DFT results

Task: estimate the r²SCAN result for triclinic La$_4$Ga$_3$FeO$_{12}$ (P-1).
Answer: formation energy per atom -2.91 eV/atom

Task: estimate the r2SCAN-L result for Ni2AuZn (I4/mmm) (-0.75% biaxial strain in the (001) plane).
Answer: ⟨v$_F$⟩ 3.040 10⁵ m/s, strain energy 0.185 meV/atom and mean in-plane normal stress in the tension-positive convention -0.658 GPa

Task: estimate the r2SCAN+D3(BJ) result for triclinic C$_{14}$H$_4$Br$_6$N$_4$ (P-1).
Answer: formation energy per atom 0.03 eV/atom

Q: What does GGA-PBEsol give for hexagonal ScAuGa (P-6m2)?
A: The softest optical mode frequency at q = 0 (negative if unstable) is 87.88 cm-1, the reflectivity at 589 nm is 47.47 %, the 589 nm refractive index is 2.531, the extinction coefficient at 589 nm is 2.608 and the extinction coefficient at 193 nm is 2.253.

Task: estimate the GGA-PBEsol result for hexagonal ScNiGa (P-62m) (+1.5% uniaxial strain along [1-100]).
Answer: average volume per atom 15.2 Å^3/atom

Task: estimate the HSE result for orthorhombic YZrNO$_2$ (I2$_1$2$_1$2$_1$).
Answer: formation energy per atom -2.94 eV/atom

Q: What does PBEsol+DMFT give for monoclinic Ti$_4$N$_3$SO (Cm)?
A: The largest long-lived d-shell local moment in the paramagnetic state is 0.119 Bohr magnetons, the maximum short-time (τ = 0) d-shell moment is 1.442 Bohr magnetons and the quasiparticle mass enhancement 1/Z is 1.183.

Q: What does r²SCAN give for orthorhombic SnGeO$_4$ (Cmmm) (-2.4% biaxial strain in the (100) plane)?
A: The maximum distance from Ge to its first-shell neighbors is 1.897 angstrom and the strain perpendicular to the (100) plane is 1.130 %.

Task: estimate the SCAN result for rhombohedral Zn$_3$Al$_2$S$_5$Se (R3) (remark: doubtful: it includes the strain energy of another functional's geometry).
Answer: formation energy per atom -1.08 eV/atom

Task: estimate the optPBE-vdW result for FeCdSi5 (Ama2).
Answer: average volume per atom 16.2 Å^3/atom

Q: What does GGA-PBEsol give for NiAu5In4 (C2/m)?
A: The N(E) within ~0.2 eV of E$_F$ is 0.423 states/eV per atom.

Q: What does revPBE0 give for triclinic C$_5$H$_5$N$_3$O (P-1) (at 8 GPa)?
A: The computed energy gap is 3.91 eV.

Q: What does GGA-PBEsol give for tetragonal BaCu$_2$O$_2$ (I4$_1$/amd)?
A: The electron effective mass m* is 0.34 mₑ.

Task: estimate the r²SCAN result for KRuO3 (Pm-3m).
Answer: average volume per atom 11.6 Å^3/atom

Q: What does PBEsol+DMFT give for tetragonal MnNi$_6$Hg (P4/mmm)?
A: The largest long-lived d-shell local moment in the paramagnetic state is 3.381 Bohr magnetons and the maximum short-time (τ = 0) d-shell moment is 3.577 Bohr magnetons.

Task: estimate the GGA-PBEsol result for PbCuO2 (Cmmm).
Answer: average volume per atom 13.7 Å^3/atom